DFT results

compound & symmetry & system & method & remark & result \\
\hline
Cu1 H2 K1 & I-42d, no. 122 & - & AM05 & - & arithmetic mean of the Voigt and Reuss shear moduli 15.99 GPa; isotropic Young's modulus in the Voigt–Reuss–Hill (VRH) scheme 41.19 GPa; elastic constant C11 70.25 GPa; elastic constant C12 6.09 GPa; elastic constant C13 24.24 GPa; elastic constant C33 42.99 GPa \\
Ca4YIn5 & P4/mmm & (110) surface, 8.0 Å film & HISS & - & calculated bandgap 0.0 eV \\
Ba3 Hf1 P6 Zr2 & C2/m, no. 12 & - & PET-OMat-S (machine-learned potential) & - & polycrystalline transverse sound velocity 2.872 km s⁻¹; θD from the mean sound velocity 324.7 K \\
Ni1 Si2 V2 & C2/m, no. 12 & Fe dopant on a Ni site (Fe_Ni), sublattice concentration 1/6 & r2SCAN meta-GGA & - & lattice parameter along the a axis 9.269 Å; lattice parameter b 3.550 Å; lattice parameter c 8.646 Å; mean distance between the dopant and its 4 nearest neighbours 2.197 Å; lattice volume change on a per-atom basis 0.033 % \\
B1 C1 Pd1 Y1 & P4/nmm, no. 129 & - & HSE06 hybrid DFT & - & DOS within ~0.2 eV of EF 0.165 states/eV per atom \\
La3Y2Se6 & C2/m & S substituting for Se (next to 3 Y), 1 in 18 & SG4 & doubtful: it includes the strain energy of another functional's geometry & energy of substitution -0.3 eV \\
Ir1 Y3 & Pnma, no. 62 & (010)-oriented surface, thickness t = 9.2 Å & optPBE-vdW & - & vacuum work function 3.0 eV \\
Al1 In1 Pd4 Pt2 & I4/mmm, no. 139 & - & r2SCAN+D3(BJ) & - & formation energy -0.5 eV/atom \\
Hf1 S1 Se1 & Cm, no. 8 & - & B3PW91 & - & calculated bandgap 1.7 eV \\
Cl4 Hg1 In2 Pb1 & C2/m, no. 12 & - & DFT (PBEsol) & - & formation energy -0.8 eV/atom \\
MnTiO3 & Pnma & (001) surface, 10.2 Å film & DFT (PBEsol) & not the ground state & magnetic moment per atom 1.0 Bohr magnetons per atom \\
Br6 Cu1 Zr1 & C2, no. 5 & - & r2SCAN+D3(BJ) & - & largest single-site spin moment (m_max) 0.489 Bohr magnetons \\